First-principles data

ωB97M-V//r2SCAN+rVV10 predicts that the reaction O-Hf(C5H5)(NMe2)2* + O → O-HfO(C5H5)(NMe2)* + NMe2 (ligand's substitution by a radical; following O-H* + HfCp(NMe2)3 → O-Hf(C5H5)(NMe2)2* + HNMe2; the grafted Hf is bonded to two O of the surface) on hydroxylated monoclinic HfO2(-111) with 2.3 terminal and 2.3 bridging OH/nm² (cell cross-section 1.31 nm² parallel to the surface) (remark: not checked against measurements; other bonds change too) has a net reaction energy including product desorption, from separated reactants to separated products of -1.90 eV.
PBE0-D3(BJ) on r2SCAN+rVV10 geometries gives the reaction Ge-Ge + HCl → Ge-Cl + H-Ge of one molecule with one Ge-Ge bond in amorphous GeSe (mean over 3 typical bonds) (remark: the same calculation in r2SCAN+rVV10 missed its lab check on reaction energies; a learned potential made the glass; many such bonds gave no path) an energy change on reaction, starting from the free gas and the gas-free glass (negative when favoured) of 0.86 eV.
rev-vdW-DF2//r2SCAN+rVV10 predicts that the etch step (*O)SiF3 + HF(g) + NH3(g) → *OH + NH3(g) + SiF4(g) (HF breaking the last Si-O back bond, with NH3 as the proton's relay; once the site has reacted with 2 HF) on amorphous SiO2 surface with 4.1 fluorine atoms per square nanometer (at the Si atom initially coordinated to three F at 1.56, 1.57 and 1.57 Å and one O at 1.60 Å, breaking the 1.60 Å bond, 1.45 nm² supercell) (remark: not checked against measurements; one patch of a glass that a learned potential made; one site of one small amorphous model; the surface is metastable, as it has a lower form) has a reaction energy ΔEr (free reactants → free products) of -0.11 eV, a final-state energy relative to the separated reactants (products still adsorbed) of -0.78 eV and an energy to remove the two co-adsorbed product molecules to the gas phase of 0.66 eV.
optB88-vdW//rev-vdW-DF2 gives the reaction Ir(MeCp)(cod)* + H* → Ir(cod)* + MeCpH* on Ir(100) (MeCpH: 1-methylcyclopentadiene, cod: 1,5-cyclooctadiene) (remark: this method puts whole depositions too far uphill) a ΔE of reaction with adsorbates at infinite separation of -3.34 eV.
r2SCAN+rVV10//rev-vdW-DF2 gives the reaction H2* → 2 H* on Ni/Si-terminated NiSi(111) precovered with 1.9 (EtCp) per nm² (1.54 nm² of surface per periodic cell) (remark: not checked against measurements) a ΔE of reaction with adsorbates at infinite separation of -1.38 eV.
r2SCAN+rVV10//rev-vdW-DF2 gives the reaction MoH2Cp2* + H* → MoH2(Cp)* + CpH* on Si-terminated Mo5Si3(110) (remark: this method puts whole depositions too far uphill) a ΔE of reaction with adsorbates at infinite separation of -1.92 eV.
rev-vdW-DF2 on r2SCAN+rVV10 geometries predicts that the reaction Si-O + HBr → Si-Br + H-O of one molecule with one Si-O bond in hydrogen-free silicon oxycarbide glass with 9 atomic percent carbon (simulated as Si42C10O64) (one bond chosen for a low TS, 1.68 Å long, coordination 3 O + 1 C at the attacked Si and 2 Si at the leaving O, angle at that O 125°) (remark: the same calculation in r2SCAN+rVV10 missed its lab check on reaction energies; the glass is a bond-switching model) has an energy change on reaction, starting from the free gas and the gas-free glass (negative when favoured) of -0.64 eV.
rev-vdW-DF2 on r2SCAN+rVV10 geometries predicts that the reaction Nb-O + NH3 → Nb-NH2 + H-O of one molecule with one Nb-O bond in amorphous Nb2O5 (at one 1.86 Å bond picked for a low product, with the attacked Nb bonded to 5 O, and the leaving O to 2 Nb at an angle of 110° to the bond) (remark: the same calculation in r2SCAN+rVV10 missed its lab check on reaction energies; a learned potential made the glass; other bonds change too; the search is unsure in glasses with a metal; the attacked bond doesn't fully break; counted from a lower form of the glass) has an energy change on reaction, starting from the free gas and the gas-free glass (negative when favoured) of -0.83 eV.
RPBE//r2SCAN+rVV10 gives the reaction CH3* + H* → CH4(g) (recombinative desorption) at the two atoms of one dimer (Si-CH3 and Si-H) on 3C-SiC(001)-2×1 with H on all other surface sites (cell cross-section 1.52 nm² parallel to the surface) (remark: not checked against measurements; other bonds change too) a reaction energy to the separated products of 2.02 eV, a surface reaction energy excluding product desorption of 2.15 eV and an E_des of the gaseous product of -0.13 eV.
r2SCAN+rVV10 predicts that the reaction Si-O + HBr → Si-Br + H-O of one molecule with one Si-O bond in BPSG with an atomic ratio B:P:Si = 3:2:14 (modeled as Si28B6P4O75) (minimum over the sampled bonds of this type) (remark: this method missed its lab check on reaction energies; the glass is a bond-switching model) has an energy change on reaction, starting from the free gas and the gas-free glass (negative when favoured) of -0.19 eV.
r2SCAN+rVV10//rev-vdW-DF2 gives the reaction Al(hfac)(CH3)* → Al(CH3)* + hfac* on Al/Cu-terminated η2-CuAl(001) (axes b < c < a) (hfac: hexafluoroacetylacetonate) (remark: this method puts whole depositions too far uphill) a ΔE of reaction with adsorbates at infinite separation of 1.56 eV.
RPBE//r2SCAN+rVV10 gives the etch step (*Si)2SiBr2 + Br(g) → (*Si)SiBr3 + *Si• (Br• breaking the Si-Si back bond; once the site has reacted with 1 HBr) on H-terminated Si(100)-(2×1), one H per dimer atom (simulation cell with a 1.18 nm² cross-section parallel to the surface) (remark: not checked against measurements; the path was followed in a higher electronic state; without the halogen atom's spin-orbit coupling) a ΔE_rxn (separated reactants → product) of -0.96 eV.